Formula, Functional, Remark, Thermochemical threshold E_th(0 K) [eV]
"dissociative electron ionisation of isolated IrI(CO)3 (products: IrI(CO)2, CO⁺, 2 e⁻)", B2GP-PLYP-D3(BJ)//ωB97X-D3(BJ), not checked against measurements, 15.69
formation of the WCl3⁺/OH⁻ ion pair in electron collisions with free WCl3(OH) molecules, B2GP-PLYP-D3(BJ)//ωB97X-D3(BJ), not checked against measurements; a ground state's spin is unsure, 10.63
electron-impact ion-pair formation from gas-phase SiHBr2I giving SiHBr2⁺ and I⁻, r2SCAN-D4//ωB97X-D3(BJ), not checked against measurements, 7.70
ionizing collision of an electron with a free SiCl2(OH)2 molecule producing SiCl(OH)2 + Cl⁺ + 2e, r2SCAN-D4//ωB97X-D3(BJ), not checked against measurements, 17.82
ionizing collision of an electron with a free RuF5 molecule producing RuF4 + F⁺ + 2e, PBE0-D3(BJ)//ωB97X-D3(BJ), not checked against measurements, 19.98
ionizing collision of an electron with a free AlF2I molecule producing AlF2 + I⁺ + 2e, r2SCAN-D4//ωB97X-D3(BJ), not checked against measurements, 13.79
the gas-phase ion-pair formation e⁻ + AlH2(NH3) → AlH2⁻ + NH3⁺ + e⁻, B2GP-PLYP-D3(BJ)//ωB97X-D3(BJ), not checked against measurements, 10.07
electron-impact ion-pair formation from gas-phase IrH(CO)3 giving Ir(CO)3⁺ and H⁻, PBE0-D3(BJ)//ωB97X-D3(BJ), not checked against measurements, 10.43
gas-phase dissociative electron attachment e⁻ + SnMe3(OiPr) → SnMe2(OiPr)⁻ + CH3, r2SCAN-D4//ωB97X-D3(BJ), not checked against measurements, 0.71
the gas-phase dissociative electron attachment e⁻ + GeHMe → GeMe + H⁻, r2SCAN-D4//ωB97X-D3(BJ), not checked against measurements, 2.14
gas-phase DEA reaction SeHI + e⁻ → SeH⁻ + I, PBE0-D3(BJ)//ωB97X-D3(BJ), not checked against measurements, -0.30
"e + RuHCl → Cl + RuH+ + 2e (dissociative ionization, gas phase)", r2SCAN-D4//ωB97X-D3(BJ), not checked against measurements; a ground state's spin is unsure, 11.96
gas-phase dissociative ionization e⁻ + Si(nPr)(OMe) → Si(nPr)⁺ + OCH3 + 2 e⁻, PBE0-D3(BJ)//ωB97X-D3(BJ), not checked against measurements, 11.08
gas-phase electron-impact dissociative ionization e + AlCl(SH) → AlCl⁺ + SH + 2e, ωB97M-V//ωB97X-D3(BJ), not checked against measurements, 11.13
gas-phase DEA reaction ReO2Cl2 + e⁻ → ReOCl2⁻ + O, r2SCAN-D4//ωB97X-D3(BJ), not checked against measurements, 4.34
gas-phase DEA reaction CFCl2 + e⁻ → CFCl⁻ + Cl, ωB97M-V//ωB97X-D3(BJ), not checked against measurements, 1.49